DFT results

NiPdSi4 in P4/mmm by OFR2 (remark: doubtful: the cell and its end members may not have kept one structure) => energy of mixing from NiSi2 and PdSi2 in the Fm-3m structure 14.12 meV/atom
nickel palladium silicide (NiPd₃Si₈) in Pm-3m by DFT-HSE06 (remark: doubtful) => energy of mixing from NiSi2 and PdSi2 in the Fm-3m structure 10.25 meV/atom